r2SCAN predicts that Hf on Al's site next to Si on Al's site in alpha-Al2O3 (space group R-3c) (charge 0, atom: Hf with 6 O at 2.02 to 2.17 Å and 1 Si at 2.52 Å, part of the defect) has a QTAIM atomic charge of Hf in the ground state of 2.39 e.
r2SCAN on r2SCAN+rVV10 geometries gives a surface Hf atom (bonded to 3 O and 3 F, and to Cl of the adsorbate; 2.7 Å below the adsorbate-free surface's top heavy atom) beside reacted Si2Cl6 (split into Cl5FSi2 (with F from the slab, on Hf) and Cl (on Hf)) on amorphous HfO2 with 6.7 F per nm² (coverage 0.84 per nm²) (remark: one small patch, and a learned potential made the glass; the surface is metastable, as it has a lower form; other products may be lower) an atoms-in-molecules (AIM) charge on Hf in the ground state of 2.66 e and a QTAIM charge of Hf in the presence of the core hole, including the hole's charge of 2.81 e.
r2SCAN gives F on O's site next to Sc on Hf's site in HfZrO4 (space group Pc) (polar orthorhombic phase, Hf and Zr in alternate (001) planes, charge -2, on the O site with 2 Zr at 2.04 to 2.16 Å and 1 Hf at 2.13 Å) a net atomic charge from Bader analysis for one Hf atom 5.3 Å from the center of the defect of 2.62 e, a net atomic charge from Bader analysis for one O atom 5.8 Å from the center of the defect of -1.35 e and a net atomic charge from Bader analysis for one Hf atom 6.1 Å from the center of the defect of 2.40 e.
r2SCAN predicts that vacancy-mediated migration of Hf in Ti₂AlC (space group P6₃/mmc, hexagonal) (Al-site substitutional–vacancy pair, vacancy also on the Al site) has a Bader charge on Hf at the saddle point of -0.09 e, a magnetic moment of Hf at the transition state of 0.33 μ_B, a relaxation volume ΔV_rel at the transition state of 5.7 Å3, a minimum Hf-Ti distance at the transition state of 2.90 angstrom and a minimum Hf-Al distance at the transition state of 3.04 angstrom.
r2SCAN on r2SCAN+rVV10 geometries gives a Hf atom (bonded to 4 Cl, and to C of the surface) of intact adsorbed HfCl4 on bare 4H-polytype SiC(112̄0) (at a coverage of 0.93/nm²) (remark: less sure, as electrons probably drifted into a level that the hole pulls down) a QTAIM charge of Hf in the presence of the core hole, including the hole's charge of 2.22 e and a core-hole-induced increase in the adsorbate's Bader electron count (overestimates CT) of 0.55.
r2SCAN predicts that Hf_W in a-Ta₄₀W₃₅Si₂₅ (avg. over sites) (remark: a learned potential made the glass) has a QTAIM charge of Hf of 1.16 e, an atomic volume of Hf from Bader analysis of 13.8 Å3, a m_Hf of 0 μ_B and a separation of the hafnium atom from its closest neighbor of 2.55 angstrom.
r2SCAN predicts that vacancy-mediated migration of Hf in TiN (titanium nitride) (space group Fm3̄m, cubic) (Ti-site substitutional–vacancy pair, vacancy also on the Ti site) has a Bader charge on Hf at the saddle point of 2.21 e, a magnetic moment of Hf at the transition state of 0 μ_B, a relaxation volume ΔV_rel at the transition state of 6.5 Å3 and a minimum Hf-N distance at the transition state of 1.95 angstrom.
r2SCAN on r2SCAN+rVV10 geometries predicts that a Hf atom (bonded to 3 N, H and C, and to 3 Rh of the surface) of intact adsorbed HfCp(NMe2)3 on bare Rh(111) (coverage 1.01 per nm²) (remark: partly dissociated, with a bond stretched by over 18%) has an atoms-in-molecules (AIM) charge on Hf in the ground state of 2.17 e, a QTAIM charge of Hf in the presence of the core hole, including the hole's charge of 1.99 e and a core-hole-induced increase in the adsorbate's Bader electron count (overestimates CT) of 1.01.
r2SCAN gives a Hf atom (bonded to 8 O at 2.01 to 2.36 Å; bonded to the added O; 3.1 Å into the monoclinic HfO2(010) from the electrode's outer plane) at interstitial O (1.3 Å outside the electrode's outer plane) in a stack of W(110)/m-HfO₂(010)/W(110) stack with 5.6 extra O atoms per nm² (remark: one small model of the interface) a hafnium net charge from Bader partitioning of the ground-state density of 2.74 e and an occupancy gain of the atom carrying the core hole (states within about ±1 eV of EF) of 0.37.
r2SCAN gives Hf_Ru in a-Ru₃₇Ta₃₇N₂₆ (avg. over sites) (remark: a learned potential made the glass) a QTAIM charge of Hf of 1.50 e, an atomic volume of Hf from Bader analysis of 12.9 Å3, a m_Hf of 0 μ_B and a separation of the hafnium atom from its closest neighbor of 2.38 angstrom.